Computed values

AM05 predicts that rhombohedral GeHfMg<sub>2</sub>O<sub>6</sub> in R3 (remark: doubtful: it includes the strain energy of another functional's geometry) has a ΔE<sub>mix</sub> vs. R-3 MgGeO<sub>3</sub> and R-3 MgHfO<sub>3</sub> of 29.87 meV/atom.